- K5PS (P4/mmm): rSCAN energy of formation -0.69 eV/atom